First-principles data

| compound | system | theory | remark | oxygen-17 quadrupolar coupling C_Q [MHz] | asymmetry parameter η of the electric field gradient tensor |
|---|---|---|---|---|---|
| InGaZnO₄ (amorphous, quench rate = 270 K/ps) | O atom (neighbours Zn at 1.87 Å (which has 3 O), Ga at 1.94 Å (5 O), In at 2.18 Å (6 O), Ga at 2.20 Å (5 O); 2.79 Å from the defect) at an O vacancy (charge +2; the missing O was bonded to 1 Ga and 2 Zn; nearest metals Zn at 2.2 Å, Zn at 2.4 Å, Ga at 2.5 Å, Ga at 2.7 Å and Ga at 2.7 Å) | LAK on r²SCAN geometries | such values missed their lab check; a learned potential made the glass; includes a lasting rearrangement of the glass | 0.80 | 0.79 |